Simulation summary

| Compound | System | Functional | Remark | Segregation energy from its most stable site in bulk Ru (negative if bound) (most stable site) [eV] |
|---|---|---|---|---|
| N at the symmetric tilt GB in hcp Ru with boundary plane (10$\bar{1}$2) and tilt axis [1$\bar{2}$10] | boundary loaded with 1.46 solute atoms per nm² | RPBE | the same calculation in r2SCAN missed its lab check | -0.97 |